Zn at the Σ3 (112) coherent twin (symmetric tilt about [1$\bar{1}$0]) in bcc W, 1.36 solutes per nm² of boundary by GGA-PBEsol (remark: the same calculation in r2SCAN missed its lab check) → most negative segregation energy among the sites, from the most stable site in bulk W (negative = attractive) -0.26 eV